Mg₂SrN₂(001) surface [Pnma] by the study of a molecule's splitting in DFT (r2SCAN, on a path from the gas that only a learned potential relaxed) (remark: on (001)) → ΔE‡_diss from H₂(g) (r²SCAN) 0 eV
InZr₇Hf₂C₈Sb [P6̄m2] by DFT-r2SCAN → theoretical density 7.76 g/cm³, energy relative to competing phases 23 meV atom⁻¹, cohesive energy Ec 7.17 eV per atom, total DOS at the Fermi energy 0.27 per eV per atom
BiTi₃(213) surface [I4/mmm] by DFT-PBEsol (remark: perhaps lowered by a distortion) → γ_surf 1.39 J/m²
In₂Mg₃O₆ [C2/m] by DFT-r2SCAN → formation enthalpy -2.37 eV per atom
Nb₂La₅O₁₂ [C2/m] by DFT-r2SCAN → largest atomic magnetic moment 0.20 Bohr magnetons, spontaneous magnetization 0.00 T, min(E_non-FM) − EFM -4 meV per magnetic atom
Ru2VSi [Fm-3m], elements: metals by DFT-r2SCAN → formation energy of the most stable exchange antisite pair 0.85 eV
B₃S₄Br [P3₁21] by DFT-r2SCAN → net spin moment 0.00 μB per atom
Dy₂O₃ [Pbcn] by DD-r2SCANH (remark: 4f levels left out) → offset of the lowest direct gap above the band gap computed with DD-r²SCANH 0.00 eV
Ti₄CuTe₈ [P3m1] by DFT-r2SCAN → V/N 27.1 Å³/atom
MoO3 [P213] by DFT-HSE06 → computed energy gap 3.57 eV; vs observed: MoO3 (Pnma): optical gap = 3.05 eV (direct edge, optical spectra)
Nb₈Ba₈C₇N₈ [P4̄m2] by DFT-r2SCAN → theoretical density 6.01 g/cm³, cohesive energy Ec 5.99 eV per atom, total DOS at the Fermi energy 0.117 per eV per atom
C₃S₂ [Cmce] by r2SCAN+rVV10 → V/N 20.4 Å³/atom
Sr₂GeVO₆ [I4/mmm] by r2SCAN+U → rigidity modulus 121 GPa, Young's modulus E 297 GPa
Ga₁₀Pt₂Ni₃ [I4/mmm] by DFT-r2SCAN → rigidity modulus 44 GPa, Young's modulus E 119 GPa
ScGeSe [P3̄m1] by HSE06+D3 → V/N 22.0 Å³/atom
Na4BaSrO4 [P-3m1] by DFT-r2SCAN → formation enthalpy -1.95 eV per atom